DFT results

## commensurately strained Al₀.₂₅Ga₀.₇₅N on (0001) GaN, Al atom (bonded to 3 N at 1.87 to 1.91 Å; 1.9 Å from the defect's centre; 1.0 Å into the Al0.25Ga0.75N from the interface at the N face (000-1) of GaN) at an N vacancy (charge 0; spin moment 1 μB; 1.6 Å into the Al0.25Ga0.75N from the interface at the N face (000-1) of GaN) in a stack
PBEsol ΔSCF on HSE06 geometries results
remark: atoms' shifts narrowly missed their lab check; one small model of the interface; the alloy is an ordered stand-in; the mean of any spin-split line; includes a move of the unpaired electrons, which photoemission may not show; the frozen core made Al's shifts 12% off in test molecules
shift in the aluminum 2p core-electron binding energy from its mean inside the pristine Al₀.₂₅Ga₀.₇₅N: 0.01 eV

## C (Fd-3m), B on C's site next to interstitial C, charge 0, spin 1/2, about Cs symmetry, nucleus: C with 2 C at 1.25 to 1.35 Å and 1 B at 1.54 Å, part of the defect and with the most spin
HSE06 results
A_iso(¹³C): 96.2 MHz
dipolar part of the ¹³C hyperfine interaction, (A∥ − A_iso)/2: 78.4 MHz
Voronoi spin population of the atom: 0.660 electrons
PAW-sphere s spin population of the atom: 0.027 electrons
Np↑ − Np↓ in the atom's PAW sphere: 0.436 electrons

## hydroxylated (0001) surface of hexagonal La₂O₃ with 10.0 OH groups per nm², surface O atom (bonded to H and 2 La; accepting an H bond from O, donating an H bond to Cl; level with the adsorbate-free surface's top heavy atom) beside reacted SiHCl3 (split into Cl2HSi (on O) and Cl (on La)), surface coverage 0.83 nm⁻²
HSE06 ΔSCF on r²SCAN+rVV10 geometries results
remark: its lab check passed, but had no case like this; one of several forms of this termination; the surface is metastable, as it has a lower form; other products may be lower; a little less sure, as it converged slowly
EB(O 1s) (adsorbate-free surface E_vac = 0, calibrated to one experimental line): 534.50 eV

## monoclinic zirconia (P2₁/c), Nb replacing Zr adjacent to Y replacing Zr, charge -1, spin 1/2, about C1 symmetry, nucleus: O with 1 Nb at 2.02 Å and 2 Zr at 2.09 to 2.14 Å, 2.02 Å from the atom with the most spin
HSE06 results
isotropic hyperfine parameter a for ¹⁷O: 3.67 MHz
A_dip(¹⁷O) (A∥ = A_iso + 2A_dip): -3.57 MHz
¹⁷O NQCC: -1.58 MHz
electric field gradient asymmetry parameter: 0.87
Voronoi spin population of the atom: 0.029 electrons
Np↑ − Np↓ in the atom's PAW sphere: 0.002 electrons